1. In at the (10-11)[1-210] symmetric tilt grain boundary in hcp Ru, one solute atom per 0.66 nm²: GGA-PBEsol (remark: only its sign in r2SCAN was checked against measurements) Rice-Wang change in cleavage work per impurity atom (negative when embrittling), impurity at its minimum-energy site on either cleaved surface -2.38 eV
2. indium at the Σ9 (114)[1-10] symmetric tilt grain boundary in bcc molybdenum, area per solute atom of 0.84 nm²: RPBE (remark: only its sign in r2SCAN was checked against measurements) solute-induced change in the work of separation per solute atom in the Rice-Wang model, solute staying where cleavage leaves it (negative = embrittling) -1.02 eV
3. oxygen impurity at the CSL Σ9 (114)[1-10] symmetric tilt boundary in fcc copper, area per solute atom of 1.08 nm²: RPBE (remark: only its sign in r2SCAN was checked against measurements) solute-induced change in the work of separation per solute atom in the Rice-Wang model, solute staying where cleavage leaves it (negative = embrittling) -1.35 eV